atomic O adsorbed on Ru(0001) precovered with 10.1 O per nm² (1.59 nm² cell) was studied in optB88-vdW//rev-vdW-DF2 (remark: the same calculation in rev-vdW-DF2 missed its lab check on clean surfaces), where its formation energy with H<sub>2</sub>O(g) and H<sub>2</sub>(g) as reference states equals 0.13 eV.